DFT results

Formula  Case  Theory  Remark  Mean number of hydrogen bonds donated to the outer waters  Mean number of hydrogen bonds accepted from the outer waters
aqueous-phase C3H4O4  singlet, protonated at carboxyl O ×2; ligand, in any protonation state: malonate  B3LYP-D4/C-PCM with 12 explicit outer waters  -  2  4
aqueous C6H9NO6  singlet, protonated at amine N and carboxyl O ×2; ligand, in any protonation state: nitrilotriacetate  B3LYP-D4/C-PCM with 12 explicit outer waters  a structure keeps a stray imaginary mode  2  4
aqueous C3H11N2⁺  singlet, protonated at amine N; ligand, in any protonation state: 1,3-diaminopropane  B3LYP-D4/C-PCM with 12 explicit outer waters  -  2.7  1
CH3N4⁺(aq)  singlet, protonated at ring N ×2; ligand, in any protonation state: tetrazolate  B3LYP-D4/C-PCM with 12 explicit outer waters  -  2  0.7
aqueous-phase C2H8N2  singlet; ligand, in any protonation state: ethylenediamine  B3LYP-D4/C-PCM with 12 explicit outer waters  a structure keeps a stray imaginary mode  0.7  2
CN monoanion in an aqueous medium  singlet; ligand, in any protonation state: cyanide  B3LYP-D4/C-PCM with 12 explicit outer waters  -  0.0  3.7
aqueous-phase C5H2F6O2  singlet, closed by a hydrogen bond from an acidic OH to another of its oxygens, protonated at carbonyl O; ligand, in any protonation state: hexafluoroacetylacetonate  B3LYP-D4/C-PCM with 12 explicit outer waters  -  0.0  1.7
C4H5O6 monoanion in an aqueous medium  singlet, protonated at alcohol O ×2 and carboxyl O; ligand, in any protonation state: L-tartrate  B3LYP-D4/C-PCM with 12 explicit outer waters  -  2  7
doubly charged C4H4O4 anion in the aqueous phase  singlet; ligand, in any protonation state: succinate  B3LYP-D4/C-PCM with 12 explicit outer waters  -  0.0  9.7
C3H5N2⁺(aq)  singlet, protonated at ring N ×2; ligand, in any protonation state: pyrazole  B3LYP-D4/C-PCM with 12 explicit outer waters  a structure keeps a stray imaginary mode  2  0.0
aqueous-phase C3H7NO2  singlet, protonated at amine N; ligand, in any protonation state: L-alaninate  B3LYP-D4/C-PCM with 12 explicit outer waters  -  2.3  4.7
aqueous-phase C4H6O5  singlet, protonated at alcohol O and carboxyl O ×2; ligand, in any protonation state: L-malate  B3LYP-D4/C-PCM with 12 explicit outer waters  -  2.7  4.7
aqueous-phase HNCS  singlet, protonated at N; ligand, in any protonation state: thiocyanate  B3LYP-D4/C-PCM with 12 explicit outer waters  a structure keeps a stray imaginary mode  1  0.0
C10H15N2O8 monoanion in an aqueous medium  singlet, protonated at amine N ×2 and carboxyl O; ligand, in any protonation state: ethylenediaminetetraacetate  B3LYP-D4/C-PCM with 12 explicit outer waters  -  1  9.7
C10H9N2⁺(aq)  singlet, protonated at ring N; ligand, in any protonation state: 2,2′-bipyridine  B3LYP-D4/C-PCM with 12 explicit outer waters  a structure keeps a stray imaginary mode  1  1
aqueous H4SiO4  singlet, protonated at O ×4; ligand, in any protonation state: silicate  B3LYP-D4/C-PCM with 12 explicit outer waters  -  4  5